First-principles data

BaPdN (P4_2/mmc) was studied in r²SCAN, where its absolute value of eQV_zz/h at the nitrogen nucleus equals 0.331 MHz and its highest N NQR frequency equals 0.287 MHz.
Within r²SCAN, Mg3CoRh2Sn3 (P-62m) is found to have a color coordinate L* of 75, a CIELAB a* of 7, a b* coordinate in CIELAB colour space of 7 and a C* of 10.